{"formula": "reaction Mo(C6H6)2(g) + 4 SiH3Cl(g) → MoSi2(s) + C6H6(g) + 2 SiCl2(g) + 3 C2H2(g) + 6 H2(g)", "xc": "rev-vdW-DF2", "remark": "this method missed its lab check, putting depositions too far uphill", "E_elec(products) − E_elec(reactants) [eV]": 6.49, "Gibbs free energy of reaction at 200 °C and 1 bar partial pressure of each gas [eV]": 1.31, "Gibbs free energy of reaction at 300 °C and 1 bar partial pressure of each gas [eV]": 0.35, "Gibbs free energy of reaction at 400 °C and 1 bar partial pressure of each gas [eV]": -0.63}
{"formula": "surface reaction SiBr2Cl_ads → SiBrCl_ads + Br_ads on C54-type TiSi2(131) terminated by both Si and Ti atoms (axis convention a < b < c)", "xc": "rev-vdW-DF2", "remark": "the saddle is mainly another motion than the bond's breaking; further bonds break past the saddle", "stretched Si-Br bond length in the TS geometry (bond breaking) [Å]": 2.45, "TS imaginary mode frequency with a frozen slab (absolute value) [1/cm]": 13, "total net Bader charge of the adsorbed species in the TS geometry [e]": -0.61, "zero-point energy correction to the forward activation energy [eV]": 0.00}